Simulation summary

[LAK on r2SCAN geometries] amorphous InGaO_x (In/Ga = 1/5), O atom (bonded to 1 In and 2 Ga at 1.83 to 2.10 Å), pristine, quenched model 3 (remark: such values missed their lab check; a learned potential made the glass): ¹⁷O QCC (C_Q) = 5.07 MHz